Simulation summary

r2SCAN predicts that CoNi₂Te₄ (space group Imma, no. 74) has a density of states at the Fermi energy including spin-orbit interaction of 0.40 per eV per atom.

r2SCAN predicts that Al₂Au₆BaSn₂ (space group P1̄, no. 2) has a density of states at the Fermi energy including spin-orbit interaction of 0.33 per eV per atom.

r2SCAN gives GaIr₂LaSi (space group I4mm, no. 107) a density of states at the Fermi energy including spin-orbit interaction of 0.45 per eV per atom.

r2SCAN predicts that ScWRh6 (space group P4/mmm) has a density of states at the Fermi energy including spin-orbit interaction of 0.57 per eV per atom and an E_coh (SOC) of 5.89 eV/atom.

r2SCAN gives MgPt2Al5 (space group Immm) a density of states at the Fermi energy including spin-orbit interaction of 0.33 per eV per atom and an E_coh (SOC) of 4.41 eV/atom.

r2SCAN gives Al₇Au₂Y₃ (space group R3̄m, no. 166) a density of states at the Fermi energy including spin-orbit interaction of 0.35 per eV per atom.

r2SCAN gives Al₃HfIr₂NiSc₂ (space group Amm2, no. 38) a density of states at the Fermi energy including spin-orbit interaction of 0.58 per eV per atom and an E_coh (SOC) of 5.57 eV/atom.

r2SCAN gives Ga₃IrY₃ (space group C2/m, no. 12) a density of states at the Fermi energy including spin-orbit interaction of 0.40 per eV per atom.